Calculated properties

* Pb3SnTi12 [Imm2]: hybrid DFT (HSE06) (remark: doubtful: it includes the strain energy of another functional's geometry) ΔE_mix vs. Cmcm Ti3Sn and Cmcm Ti3Pb 0.001 meV/atom